Computed values

## KLi2P (R-3m)
r²SCAN results
formation enthalpy: -0.7 eV/atom